Computed values

elementary step RuO₃(OH)* + H* → RuO₃* + H₂O* on Ru(101̄1)
functional: r2SCAN+rVV10//rev-vdW-DF2
remark: the same calculation in rev-vdW-DF2 missed its lab check; a bond is so stretched that an adsorbate may be little more than its pieces; the saddle is only one stage's, and another may be higher; the barrier may be far too high, as the path may not begin at the reactant's lowest pose; the path may not begin at the reactant's pose; DFT didn't follow the whole path
reaction barrier referenced to the separately adsorbed reactants: 1.31 eV

elementary step MoF₂* + H* → MoF* + HF* on Mo(321)
functional: rev-vdW-DF2
remark: this method missed its lab check; the path may rise further; only an estimate, as no saddle converged
reaction barrier referenced to the separately adsorbed reactants: 2.05 eV